AlCo (Pm-3m), O atoms randomly occupying interstitial sites, 2.8 per 100 lattice sites, begun with parallel moments / PBEsol (remark: the interstitials may not be on their most stable site) / shortest distance from O to the nearest O 2.64 Å / shortest distance from O to the nearest Al 1.80 Å / shortest distance from O to the nearest Co 1.82 Å / shortest distance from Al to the nearest Al 2.74 Å / shortest distance from Al to the nearest Co 2.26 Å / shortest distance from Co to the nearest Co 2.51 Å